Simulation summary

We ran PBE0@PBE on Ge2BiSb3Te8 (Pm) (biaxial ε_∥ = +1%, (001) plane) (remark: doubtful: the step to a band edge, which was taken from another method's bands, may not hold here) and found that its calculated direct band gap is 0.991 eV.

In experiments on ZrTiO4 (orthorhombic, Pbcn) at ambient pressure, the density is 5.15 g/cm³ (theoretical density from unit cell). When ZrTiO4 (zirconium titanate) (P2_1/m) (at a pressure of 9 GPa) is calculated with DFT (r2SCAN), the lattice constant a is 5.608 Å, the unit-cell parameter b is 3.328 Å, the unit cell dimension c is 7.367 Å, the crystal density is 5.426 g cm⁻³, the average nearest-neighbor distance ⟨d_NN⟩ is 1.963 Å and the shortest Ti–neighbor distance in the first coordination shell is 1.898 Å.

When Co2Mn (P-3m1) (at a pressure of 7.5 GPa) is calculated with DFT (LDA), the lattice constant a is 2.376 Å, the unit cell dimension c is 5.839 Å, the crystal density is 10.05 g cm⁻³, the average nearest-neighbor distance ⟨d_NN⟩ is 2.364 Å, the shortest Mn–neighbor distance in the first coordination shell is 2.364 Å and the longest Mn–neighbour distance in the first coordination sphere is 2.376 Å.

We ran DFT-PBE on Sn5Ge3 (P-43m) (+1.2% biaxial strain in the (001) plane) and found that its density of states N(E) averaged over approximately E_F ± 0.2 eV is 0.082 states/eV per atom, its strain energy per atom is 1.955 meV atom⁻¹ and its avg. in-plane stress (+ = tension) is 0.780 GPa.

When a freestanding sheet of MoWS3Se (uniaxial strain ε_yy = -1.6%, y in-plane and ⊥ shortest lattice vector) is calculated with DFT-PBEsol (remark: doubtful), the electron affinity χ is 4.06 eV.

We ran WC on Co4YLaP4 (C2/m) (ferromagnetic configuration) and found that its net spin moment is 0.30 μ_B/atom.

We ran DFT-PBE on Ge2Sb2Se2Te3 (Cm) (biaxial ε_∥ = +3%, (001) plane) (remark: doubtful: the gap is so narrow that the bands may be crossed or inverted) and found that its calculated direct band gap is 0.248 eV.

We ran WC on MgZn7O8 (Pm) and found that its orientationally averaged effective hole mass (harmonic average) is 0.549 m_e.

We ran DFT (r2SCAN) on a sheet of ZrS2 (+1.5% uniaxial strain along a shortest lattice vector, other dimensions held) and found that its strain energy per atom is 2.102 meV atom⁻¹ and its σ_2D (uniaxial, tensile positive) is 1.183 N/m.

We ran DFT-PBEsol on ZrSi7C8 (P3m1) and found that its orientationally averaged effective hole mass (harmonic average) is 1.047 m_e.

When CdSnO3 (cadmium metastannate) (C2/m) is calculated with PBE+rVV10L (remark: doubtful: it includes the strain energy of another functional's geometry), the enthalpy of formation is -1.43 eV per atom.

We ran hybrid DFT (HSE06) on TaPb2BiO6 (Pmm2) and found that its calculated direct band gap is 2.628 eV.